Calculated properties

crystal; symmetry; system; method; remark; log10 of the permeability in atoms/(m s) (100 °C); log10 of the permeability in atoms/(m s) (400 °C); log10 of the permeability in atoms/(m s) (800 °C)
Mo2C; Pbcn; F_i migration, in the fastest direction, along [001], under 1 bar of F2, as if the solution stayed dilute and no compound formed; r2SCAN + harmonic transition-state theory; not checked against measurements; 7.1; 11.8; 14.0
IrO2; P4_2/mnm; Cl_i migration, at rest Cl takes a site of O and pushes that atom out, in the fastest direction, along [001], under 1 bar of Cl2, as if the solution stayed dilute and no compound formed; r2SCAN+rVV10 + harmonic transition-state theory on rescaled r2SCAN geometries and vibrations; "not checked against measurements; one saddle of the network is mostly a move of host atoms, with an assumed prefactor; an unconverged hop may be higher; a lower path may have been missed; reaching this path from the most stable site may cost more"; -70.8; -31.5; -13.3
TaN; P-62m; He_i migration, in the fastest direction, along [001], under 1 bar of He, as if the solution stayed dilute and no compound formed; r2SCAN+rVV10 + harmonic transition-state theory on rescaled r2SCAN geometries and vibrations; not checked against measurements; -53.9; -22.9; -8.5
WSi2; I4/mmm; Cl migration by the interstitial mechanism, in the fastest direction, within the (001) plane, under 1 bar of Cl2, as if the solution stayed dilute and no compound formed; RPBE + harmonic transition-state theory on rescaled r2SCAN geometries and vibrations; not checked against measurements; -120.3; -58.8; -30.2
Al3Ru2; I4/mmm; S_i migration, in the fastest direction, within the (001) plane, under 1 bar of S2, as if the solution stayed dilute and no compound formed; r2SCAN + harmonic transition-state theory; not checked against measurements; -37.9; -13.5; -2.2
HfB2; P6/mmm; Cl migration by the interstitial mechanism, in the fastest direction, along [001], under 1 bar of Cl2, as if the solution stayed dilute and no compound formed; r2SCAN+rVV10 + harmonic transition-state theory on rescaled r2SCAN geometries and vibrations; not checked against measurements; -162.3; -82.0; -44.8
Ta2AlC; P63/mmc; F migration by the interstitial mechanism, in the fastest direction, within the (001) plane, under 1 bar of F2, as if the solution stayed dilute and no compound formed; PBEsol + harmonic transition-state theory on rescaled r2SCAN geometries and vibrations; "not checked against measurements; one saddle of the network is mostly a move of host atoms, with an assumed prefactor; beyond the dilute limit, so only a formal value"; 27.3; 23.1; 21.3
Ta2N; P-31m; He_i migration, in the fastest direction, within the (001) plane, under 1 bar of He, as if the solution stayed dilute and no compound formed; PBEsol + harmonic transition-state theory on rescaled r2SCAN geometries and vibrations; "not checked against measurements; reaching this path from the most stable site may cost more"; -50.2; -20.8; -7.1
TaC; Fm-3m; S_i migration, at rest S takes a site of C and pushes that atom out, under 1 bar each of H2S and H2, as if the solution stayed dilute and no compound formed; r2SCAN+rVV10 + harmonic transition-state theory on rescaled r2SCAN geometries and vibrations; "not checked against measurements; the small cell strains the interstitial, raising its energy; the small cell strains the saddle, raising its energy"; -116.6; -55.9; -27.6